RPBE//rev-vdW-DF2 run on reaction Ir(CH2CHCHCH2)Cp(g) + 1/2 CH3CH(CH3)OH(g) → Ir(s) + CpH(g) + CH2CHCHCH2(g) + 1/2 CH3C(CH3)O(g) (remark: this method missed its lab check, putting depositions too far uphill) finished: electronic energy change of the reaction, ΔE = -0.35 eV, free energy of reaction, ΔGr, at 200 °C and a partial pressure of 1 bar for each gas = -1.38 eV, free energy of reaction, ΔGr, at 300 °C and a partial pressure of 1 bar for each gas = -1.57 eV, free energy of reaction, ΔGr, at 400 °C and a partial pressure of 1 bar for each gas = -1.76 eV